Computed values

According to DFT-r2SCAN, Ir solute at the Σ17 (530)[001] symmetrical tilt GB in bcc Mo (solute on the Mo site 3.0 Å away from the interface plane, boundary area of 0.87 nm² per solute atom) (remark: this method missed its lab check) has a segregation energy from a substitutional site in bulk Mo (negative if bound) of -0.57 eV.